When scandium gold tin germanide (Sc₄Au₄Sn₃Ge) [P4̄3m] is calculated with AM05 (remark: doubtful: it includes the strain energy of another functional's geometry), the formation energy is -0.76 eV/atom.
We ran PBE on TaNb₅As₃P₃ [Cm] (remark: doubtful: it includes the strain energy of another functional's geometry) and found that its formation energy is -0.84 eV/atom.